First-principles data

1. beta-Ga2O3 [C2/m], Li on Ga's site next to Ti on Ga's site, charge 0, spin 1/2, on the Ga site with 4 O at a mean 1.84 Å and the Ga site with 6 O at a mean 2.00 Å, about C1 symmetry, nucleus: Ga with 4 O at 1.82 to 1.86 Å, 3.3 Å from the atom with the most spin: HSE06 (remark: the isotropic part lacks core polarization) ⁶⁹Ga isotropic hyperfine coupling -16.0 MHz, axial hyperfine coupling constant b of ⁶⁹Ga (with A∥ = a + 2b) 0.48 MHz